{"formula": "free pair of neutral titanium and hafnium atoms", "case": "different orbitals for different spins, lowest state found", "xc": "scalar-relativistic r2SCAN", "net unpaired electron count at an internuclear distance of 1.8 Å": 2, "net unpaired electron count at an internuclear distance of 2 Å": 2}
{"formula": "free pair of neutral sulfur and thallium atoms", "case": "different orbitals for different spins, lowest state found", "xc": "scalar-relativistic Hartree-Fock", "remark": "unlike r2SCAN's", "net unpaired electron count at an internuclear distance of 0.3 Å": 1, "net unpaired electron count at an internuclear distance of 0.35 Å": 1, "net unpaired electron count at an internuclear distance of 0.4 Å": 1, "net unpaired electron count at an internuclear distance of 0.45 Å": 3, "net unpaired electron count at an internuclear distance of 0.5 Å": 3}